When the band of the antisymmetric C-H stretch of CH3 bonded to Al and Ir (the higher in wavenumber of 2 such; one mode per cell) at the reacting site before the step Cl* + AlMe2* → AlMe2Cl (earlier: AlMe2Cl monomer dissociates at its bond to Cl) on adsorbate-free Ir(111) (computational cell 1.0 nm² in area) is calculated with GGA-PBEsol (remark: such values missed their lab check in r2SCAN+rVV10), the harmonic frequency is 2977 cm-1.
When the band of the Ge-B stretch of BH2 bonded to two Ge (the lower in wavenumber of 2 such; one mode per cell) at the reacting site after the step BH3(g) + H* → BH2* + H2(g) (at a surface Ge atom next to Ge) on H-passivated Si(001)-2×1 (computational cell 2.4 nm² in area) is calculated with rev-vdW-DF2 (remark: the product may have lower forms), the harmonic frequency is 341 cm-1.
We ran GGA-PBEsol on the band of the symmetric C-H stretch of CH2 bonded to C and O (3 modes per cell) at the reacting site after the step O-H* + Hf(OEt)4 → O-Hf(OEt)3* + EtOH on (101) surface of α-cristobalite SiO2 with 4.9 Q³ silanols/nm² (computational cell 1.6 nm² in area) (remark: such values missed their lab check in r2SCAN+rVV10; the product may have lower forms) and found that its intensity-weighted mean harmonic frequency is 2913 cm-1.
When the band of the bend of NH bonded to Al and Hf (mixed with the antisymmetric Al-N stretch of NH bonded to three Al; the lower in wavenumber of 2 such; one mode per cell) at the reacting site before the step N-H* + N-Hf(NH2)3* → (N)2Hf(NH2)2* + NH3 (earlier: HfCl4 binds at N-H and loses Cl as HCl, then NH3 replaces the grafted group's Cl with NH2, releasing HCl (three times)) on AlN(10-10), with one NH2 on each top Al and one H on each top N (0.9 nm² cell) is calculated with rev-vdW-DF2 (remark: less sure, as it couples to atoms that were held), the harmonic frequency is 654 cm-1.
When the band of the antisymmetric W-F stretch of F bonded to W (mixed with the W-O stretch of OH bonded to Ga and W; the lower in wavenumber of 2 such; one mode per cell) at the reacting site after the step O-WF5* + H2O → O-WF4(OH)* + HF (earlier: WF6 binds at O-H and loses F as HF) on amorphous InGaZnO4 surface model (OH coverage = 6.9 nm⁻²) (computational cell 1.2 nm² in area) is calculated with GGA-PBEsol (remark: such values missed their lab check in r2SCAN+rVV10; one small patch, and a learned potential made the glass; the product may have lower forms), the harmonic frequency is 462 cm-1.
When the complex formed by aluminum incorporated on the zinc sublattice and indium incorporated on the zinc sublattice (Al_Zn–In_Zn) in zinc-blende ZnSe (charge 0, Cs symmetry, local vibrational mode: the 3rd highest of 3) is calculated with PBEsol at r2SCAN's lattice, the harmonic frequency calculated in the 64-atom host supercell with one k-point is 268 cm-1.
We ran RPBE at r2SCAN's lattice on C on Al's site next to a vacancy of Al in α-Al2O3 in R-3c (charge +2, C1 but nearly C3 symmetry, local vibrational mode: the 2nd highest of 3) (remark: its lab check passed, but had no case like this; the ground state's spin is unsure) and found that its harmonic vibrational frequency is 1450 cm-1.
When the complex formed by sulfur at a substitutional site and an oxygen interstitial (S_Ge–O_i) in diamond-cubic germanium in No. 227 (at the measured lattice, charge +1, Cs symmetry, local vibrational mode: the highest of 3, an asymmetric Ge-O-Ge stretch) is calculated with GGA-PBEsol (remark: the cell may be too small), the harmonic frequency calculated in the 64-atom host supercell with one k-point is 806 cm-1.
We ran rev-vdW-DF2 on the band of the C-O stretch of O bonded to C and two W (one mode per cell) at the reacting site after the step Ru(dmbd)(CO)3 → Ru(dmbd)(CO)2* + CO* (dmbd = 2,3-dimethylbutadiene) on adsorbate-free W(110) (computational cell 1.1 nm² in area) (remark: such values missed their lab check in r2SCAN+rVV10; the product may have lower forms) and found that its harmonic frequency is 1046 cm-1.
We ran PBEsol at r2SCAN's lattice on B on Mg's site next to Ti on Mg's site in MgO in Fm-3m (charge -1, Cs symmetry, local vibrational mode: the only one, mainly a stretch of O-B) (remark: its lab check passed, but had no case like this) and found that its harmonic vibrational frequency is 1014 cm-1.
We ran GGA-PBEsol on the band of the scissor of CH2 bonded to C and Zn (one mode per cell) at the reacting site before the step ZnEt* → Zn* + Et* (earlier: ZnEt2 dissociates at its bond to Et) on adsorbate-free Ru(0001) (computational cell 1.0 nm² in area) (remark: such values missed their lab check in r2SCAN+rVV10) and found that its harmonic frequency is 1373 cm-1.
When the band of the Si-N stretch of NH2 bonded to Si (mixed with the motion of the slab's own bonds; 4 modes per cell) at the reacting site before the step N-H* + HfCl4 → N-HfCl3* + HCl on β-Si3N4(0001) with 6.0 NH2/nm² and 6.0 NH/nm² (computational cell 1.5 nm² in area) is calculated with GGA-PBEsol (remark: such values missed their lab check in r2SCAN+rVV10), the intensity-weighted mean harmonic frequency is 821 cm-1.
When Cd on In's site next to P on In's site in zinc-blende InP in F-43m (charge -1, C1 symmetry, local vibrational mode: the highest of 10) is calculated with HSE06 at r2SCAN's lattice, the harmonic frequency calculated in the 64-atom host supercell with one k-point is 428 cm-1.
When the band of the torsion of OH bonded to Si (mixed with the motion of the slab's own bonds; 3 modes per cell) at the reacting site before the step O-H* + HfCl4 → O-HfCl3* + HCl on 4H-SiC(0001), with one OH on each top Si atom (1.0 nm² cell) is calculated with r2SCAN+rVV10 (remark: an idealized termination; less sure, as it couples to atoms that were held), the intensity-weighted mean harmonic frequency is 620 cm-1 and the harmonic wavenumber after deuteration (H → D) is 499 cm-1.
We ran r²SCAN on the complex formed by a native oxygen interstitial and a native oxygen interstitial (O_i–O_i) in o-hafnium oxide in No. 29 (charge +2, at a 3-fold site of O, C1 symmetry, local vibrational mode: the highest of 3, mainly a stretch of O-O) (remark: its lab check passed, but had no case like this) and found that its harmonic vibrational frequency is 957 cm-1, its harmonic vibrational wavenumber with ¹⁸O replacing ¹⁶O at two sites, a nearby O and the defect O of 3 having the shortest nearest-neighbor distance is 928 cm-1 and its harmonic wavenumber ν̃ with oxygen-18 substituted for one oxygen-16 atom at a distance of 1.46 Å from the defect's oxygen is 934 cm-1.
We ran HSE06 at r2SCAN's lattice on the complex formed by carbon incorporated on the oxygen sublattice and yttrium incorporated on the hafnium sublattice (C_O–Y_Hf) in ordered Hf0.5Zr0.5O2 in No. 7 (polar orthorhombic phase, Hf and Zr in alternate (001) planes, charge -1, at a 4-fold site of O, C1 symmetry, local vibrational mode: the only one, an asymmetric Zr-C-Hf stretch) (remark: its lab check passed, but had no case like this) and found that its harmonic vibrational frequency is 852 cm-1.
When the complex formed by a vacant copper site and a hydrogen interstitial (Va_Cu–H_i) in cuprous oxide in No. 224 (charge 0, C3v symmetry, local vibrational mode: the highest of 5, mainly a stretch of O-H) is calculated with r²SCAN (remark: may depend on the cell's size and k-points), the harmonic vibrational frequency is 2469 cm-1, the harmonic vibrational frequency of the deuterated defect (H → D) is 1817 cm-1 and the harmonic frequency ω with an O atom 1.03 Å away from the defect's H labeled as ¹⁸O instead of ¹⁶O is 2458 cm-1.
We ran r²SCAN on the complex formed by carbon incorporated on the sulfur sublattice and nitrogen incorporated on the sulfur sublattice (C_S–N_S) in tungstenite (tungsten disulfide) in No. 194 (2H polytype, at the measured lattice, charge -1, C3v symmetry, local vibrational mode: the 2nd highest of 4, shared by the defect's C and N) and found that its harmonic vibrational frequency is 656 cm-1, its ν̃_harm (¹⁴N → ¹⁵N at the defect's N) is 648 cm-1 and its harmonic frequency with ¹³C substituted for ¹²C at the defect C atom is 642 cm-1.
When the band of the bend of CH bonded to two C and Ru (the 2nd highest in wavenumber of 6 such; one mode per cell) at the reacting site after the step RuCp2 → Ru(C5H5)* + C5H5* on adsorbate-free Cu(111) (computational cell 0.9 nm² in area) is calculated with GGA-PBEsol (remark: such values missed their lab check in r2SCAN+rVV10; the product may have lower forms), the harmonic frequency is 1214 cm-1.
We ran HSE06 at r2SCAN's lattice on the complex formed by aluminum incorporated on the zinc sublattice and a hydrogen interstitial (Al_Zn–H_i) in zinc-blende ZnS (charge 0, C3v symmetry, local vibrational mode: the 2nd highest of 5, a bend or wag of H across its bond to Al, 2-fold degenerate) and found that its harmonic frequency calculated in the 64-atom host supercell with one k-point is 922 cm-1.
We ran r²SCAN on the complex formed by oxygen incorporated on the selenium sublattice and a vacant tungsten site (O_Se–Va_W) in 2H-tungsten diselenide (2H polytype, at the measured lattice, charge -1, Cs symmetry, local vibrational mode: the 2nd highest of 4, an asymmetric W-O-W stretch) (remark: the ground state's spin is unsure) and found that its harmonic vibrational frequency is 466 cm-1 and its ω_harm (¹⁶O→¹⁸O at defect O) is 441 cm-1.
We ran RPBE at r2SCAN's lattice on the complex formed by hafnium incorporated on the yttrium sublattice and a hydrogen interstitial (Hf_Y–H_i) in bixbyite yttrium oxide (charge 0, C1 symmetry, local vibrational mode: the 3rd highest of 3) and found that its harmonic vibrational frequency is 930 cm-1.
We ran rev-vdW-DF2 on the band of the O-C stretch of CH bonded to two C and O (mixed with the C-C stretch of CH3 bonded to C; one mode per cell) at the reacting site after the step AlMe2(OiPr) → AlMe(OiPr)* + Me* on adsorbate-free Mo(110) (computational cell 1.1 nm² in area) (remark: such values missed their lab check in r2SCAN+rVV10; the product may have lower forms) and found that its harmonic frequency is 792 cm-1.
We ran HSE06 at r2SCAN's lattice on the complex formed by magnesium incorporated on the gallium sublattice and silicon incorporated on the gallium sublattice (Mg_Ga–Si_Ga) in zinc-blende gallium arsenide in No. 216 (charge 0, Cs symmetry, local vibrational mode: the 2nd highest of 6) and found that its harmonic frequency calculated in the 64-atom host supercell with one k-point is 385 cm-1.